- Si(100)-(2×1), with one Cl on each dimer atom, C atom (in C4H12HfO4; bonded to 3 H and O; one of 4 alike) of reacted Hf(OMe)4 (turned into C4H12Cl2HfO4 (with Cl2 from the slab, on Si)), coverage 0.85 per nm²: HSE06 ΔSCF on r²SCAN+rVV10 geometries (remark: its lab check passed, but had no case like this; other products may be lower) carbon 1s ionisation energy referred to the adsorbate-free surface's vacuum level after calibration against a single measured line 291.75 eV